Calculated properties

* Ta2VC3 (I4/mmm), +0.75% biaxial strain in the (001) plane: revTPSS electronic density of states near the Fermi level (within about 0.2 eV) 0.411 states/eV per atom, E_strain 2.641 meV/atom, average in-plane stress (tensile positive) 5.985 GPa
* Mg4SnSiO8 (F-43m), -0.8% biaxial strain in the (001) plane: rigid-ion Morse (force field) E_strain 0.787 meV/atom, average in-plane stress (tensile positive) -1.500 GPa
* tetragonal PbCdGeS4 (I-4, tetragonal), (001) in-plane biaxial strain of +1.2%: DFT-PBEsol strain along the (001) plane normal -2.300 %
* orthorhombic Ag3Zn3Sn2 (Pmm2, orthorhombic): DFT-r2SCAN electronic density of states near the Fermi level (within about 0.2 eV) 0.271 states/eV per atom
* rhombohedral PbSnS2 (R3m, rhombohedral): DFT (LDA) direction-averaged hole mass mh (harmonic mean) 0.600 m0
* hexagonal Ru3Pt (P-6m2, hexagonal), (0001) in-plane biaxial strain of -0.5%: DFT-PBEsol atomic volume 13.7 Å^3/atom
* ZrVN (Pmn21): DFT-r2SCAN electronic density of states near the Fermi level (within about 0.2 eV) 0.569 states/eV per atom
* trigonal ScAlN2 (P3m1, trigonal): AM05 atomic volume 12.3 Å^3/atom
* hexagonal MoSeTe (P63mc, hexagonal), (0001)-plane biaxial strain: +1%, cell clamped out of plane: B3PW91 theoretical minimum direct energy gap 2.157 eV
* orthorhombic MoWO5 (Amm2, orthorhombic): DFT-PBE (remark: doubtful: it includes the strain energy of another functional's geometry) formation energy from the elements -2.02 eV atom⁻¹
* monoclinic Nb3Mo5 (C2/m, monoclinic): PET-MAD-S 1.6 (machine-learned potential) atomic volume 16.5 Å^3/atom
* trigonal PbSi3C3Sn (P3m1, trigonal): DFT (LDA) electronic density of states near the Fermi level (within about 0.2 eV) 0.225 states/eV per atom